First-principles data

GaGeNb2Sb2 [P-4m2, No. 115]
functional: r2SCAN meta-GGA
volume: 19.1 Å³/atom